Q: What does HISS give for interstitial In near the interface of amorphous Al2O3 on amorphous InGa3Zn2O8 (2.8 Å into the amorphous InGa3Zn2O8 from interface 1, bonded to 6 O at charge +3, bonded to 1 Ga + 3 O at charge +1) (remark: one site in one model; a metastable level in HSE06; the glass itself may hold the carrier; includes a wider rearrangement of the stack; not converged with the cell's size; the same calculation in HSE06 missed its lab check)?
A: The +3/+2 trap level above the valence band edge of amorphous InGa3Zn2O8 is 3.72 eV.

Task: estimate the r2SCAN ΔSCF result for a magnesium atom occupying a titanium lattice site complexed with a fluorine atom occupying an oxygen lattice site in antiferrodistortive strontium titanium oxide (charge -1, on the O site with 2 Ti at 1.96 Å and 4 Sr at 2.76 Å, atom: Sr with 1 F at 2.60 Å and 11 O at 2.66 to 2.87 Å, 2.6 Å from the defect) (remark: such values missed their lab check, which had only other elements).
Answer: ΔBE(Sr 3d) vs. defect-free bulk 0.18 eV, Sr 3d BE shift due to initial-state effects, relative to the perfect lattice 0.15 eV and final-state contribution to the Sr 3d core-level shift relative to the perfect crystal 0.03 eV

Task: estimate the RPBE//r2SCAN+rVV10 result for the reaction O-InMe2* + MeNH2 → O-InMe(NHMe)* + CH4 (co-reactant's ligand exchange; following O-H* + InMe3 → O-InMe2* + CH4; the grafted In is bonded to one O and one OH of the surface) on SiO2(101) (α-cristobalite, 4.9 single silanols/nm²) (simulation box cross-sectional area: 1.63 nm2) (remark: r2SCAN+rVV10 missed its lab check on barriers).
Answer: activation energy from the adsorbed state 1.26 eV and energy of the transition state with respect to the infinitely separated reactants 0.65 eV

Task: estimate the r2SCAN on HSE06 geometries result for an yttrium atom occupying a hafnium lattice site complexed with a titanium atom occupying a hafnium lattice site in hafnon (hafnium(IV) silicate) (charge 0, spin 1/2, about C1 symmetry, nucleus: Si with 4 O at 1.61 to 1.67 Å, 3.22 Å from the atom with the most spin) (remark: the isotropic part lacks core polarization).
Answer: ²⁹Si isotropic hf coupling (Axx + Ayy + Azz)/3 16.1 MHz and anisotropic ²⁹Si hyperfine constant b (A∥ = a + 2b) -0.58 MHz

Q: What does collision-limit rate theory on CCSD(T)//ωB97X-D3(BJ) give for the gas-phase reaction Rh(OH)Cl2 + H2O → Rh(OH)2Cl + HCl (remark: the same calculation in ωB97M-V missed its lab check on rates; no saddle was found, and the real rate may be far lower; a ground state's spin is unsure)?
A: The upper bound on log10(k∞/cm³ molecule⁻¹ s⁻¹) at 100 °C is -16.1, the upper bound on log10(k∞/cm³ molecule⁻¹ s⁻¹) at 200 °C is -14.7, the upper bound on log10(k∞/cm³ molecule⁻¹ s⁻¹) at 300 °C is -13.8 and the upper bound on log10(k∞/cm³ molecule⁻¹ s⁻¹) at 400 °C is -13.1.

Q: What does ωB97M-V/SMD//B3LYP-D4 give for the cleavage of the In–O bond of the indium silicate cluster model In(OH)2(H2O)-OSi(OH)3 by HF2⁻ in water (3 extra explicit H2O, [etchant] = 1 M, incoming ligand coordinates to the metal first) (remark: this method missed its lab check; the metal has fewer neighbors than in many solids, so may react far more easily than its film; the metal may hold too few waters; ωB97M-V's barriers on metals are below measured ones; forms with a further bridge, which can be much lower, were left out)?
A: The Gibbs free energy of activation ΔG‡ at 25 °C for the greatest climb from the reactants or any previously reached minimum is 35.4 kJ/mol and the log10 of the pseudo-first-order Eyring rate constant per bond in s⁻¹ at 25 °C and 1 mol/L etchant is 6.6.

Task: estimate the HISS result for a phosphorus atom occupying an oxygen lattice site in tetragonal rutile tin(IV) oxide (net magnetization 0 μB (q = +7), 1 μB (q = +6), metastable geometry for q = +6) (remark: it has rearranged away from the named sites; one charge is never the lowest (negative U); an unsure charge correction; such values missed their lab check).
Answer: structural relaxation energy of the q = +7 state from the atomic positions of the q = +6 state 1.14 eV, Huang–Rhys factor for lattice relaxation after the charge-state change +6 → +7, evaluated in charge state +7 39, effective phonon energy ħΩ in charge state +7, along the +7/+6 configuration coordinate 24 meV, effective phonon energy ħΩ in charge state +6, along the +7/+6 configuration coordinate 22 meV and emission FWHM at 0 K for hole capture in charge state +6 0.50 eV

Task: estimate the PBE0-D3(BJ)/SMD//B3LYP-D4 result for the aqueous cleavage of the Ge-O bond of Ge(OH)3-OSiH3 (a cluster model of SiGe's oxide) by HF2⁻ (no further explicit waters, etchant at 1 mol/L, associative path) (remark: this method missed its lab check; with so few waters the barrier may be far off).
Answer: Gibbs free energy of activation ΔG‡ at 25 °C for the greatest climb from the reactants or any previously reached minimum 30.9 kJ/mol and log10 of the pseudo-first-order Eyring rate constant per bond in s⁻¹ at 25 °C and 1 mol/L etchant 7.4

Q: What does r2SCAN+rVV10 give for the reaction Si-H* + TaF5 → Si-TaF4* + HF (ligand exchange on a hydrogen-ended surface) on (2×1) dimer reconstruction of silicon (100) bearing one chemisorbed hydrogen atom on each dimer atom (simulation box cross-sectional area: 1.18 nm2) (remark: not checked against measurements)?
A: The ΔE_ads of the pre-reaction complex (negative when bound) is -0.61 eV, the overall reaction energy ΔE (isolated reactants → isolated products) is 1.17 eV, the energy of the adsorbed products relative to the separated reactants, prior to desorption is 0.81 eV and the desorption energy E_des of the gaseous product is 0.36 eV.

Task: estimate the r2SCAN+rVV10 result for O3 on a GaN(0001) slab with 75% as many F as top Ga atoms (non-dissociative adsorption, θ = 0.95 nm⁻²) (remark: the gap nearly closes, so it's sensitive to the cell and method; the slab has an unscreened polarization field; a bond of the surface opens).
Answer: Bader net charge on the adsorbed molecule or its fragments -0.71 e, adsorption-induced change in vacuum level, ΔE_vac -0.52 eV and adsorbate spin magnetic moment from Hirshfeld partitioning (absolute value) 0.92 μB

Task: estimate the HSE06 on r2SCAN geometries result for a Ga atom (bonded to 4 O; 3.28 Å from the defect) at an O vacancy holding two H (charge +2; as one H on metal and a hydroxyl; the missing O was bonded to 2 Ga and 1 Zn; nearest metals Ga at 1.5 Å, Zn at 2.4 Å, Ga at 2.5 Å, Zn at 3.1 Å and Zn at 3.3 Å) in amorphous oxide of Ga and Zn in the atomic ratio 1:1 (remark: such values missed their lab check; a learned potential made the glass).
Answer: C_Q(⁷¹Ga) 19.1 MHz

Task: estimate the r2SCAN+rVV10 result for Ge(100)-(2×1) with one OH and one H on each dimer, all OH on the same side of the dimer row, after replacing 0.8 OH per nm² by Cl (periodic surface cell, 1.28 nm² in area).
Answer: N_broken (back bonds, per cell) 0

Q: What does HISS give for V_O with H and F added, near the amorphous Al2O3/amorphous SiO2 interface (at a depth of 0.6 Å in amorphous Al2O3 from interface 1) (remark: one site in one model; shallow levels aren't counted; includes a wider rearrangement of the stack)?
A: The stable charge state at the VBM of amorphous Al2O3 is 2 e and the charge state of lowest formation energy at the conduction band minimum of amorphous Al2O3 is 0.00 e.

Task: estimate the r2SCAN on HSE06 geometries result for a tungsten atom occupying a hafnium lattice site in hafnium zirconate (Pc, No. 7) (polar orthorhombic phase, Hf and Zr in alternate (001) planes, charge -1, spin 3/2, about C1 symmetry, nucleus: O with 1 Hf at 2.03 Å and 2 Zr at 2.03 to 2.14 Å, 2.8 Å from the atom with the most spin).
Answer: Voronoi atomic spin population ρ 0.038 electrons

Q: What does HSE06 on r2SCAN geometries give for a Zn atom (bonded to 4 O; to 5 O without the defect; 2.44 Å from the defect) at interstitial H (charge -1; as H on metal; nearest metals Zn at 1.6 Å, Zn at 1.7 Å, Zn at 2.4 Å, Zn at 2.4 Å and Zn at 3.0 Å) in amorphous Ga-Zn oxide (Ga:Zn = 1:5) (remark: such values missed their lab check; a learned potential made the glass; usually not the lowest form at this charge)?
A: The ⁶⁷Zn NMR quadrupolar coupling parameter C_Q is 26.7 MHz.

Q: What does r2SCAN+rVV10 on r2SCAN geometries give for the recoil ejection of Zn from the surface of amorphous InGaZnO4 (bare surface) (Zn atom 1.55 Å below the topmost atom, with 3 Zn-O bonds to the surface, recoil along the outward surface normal, 1.16 nm² cell, 0 K) (remark: not checked against measurements; a learned potential made the glass)?
A: The vertical dissociation energy for removing a neutral zinc atom at fixed geometry is 7.17 eV.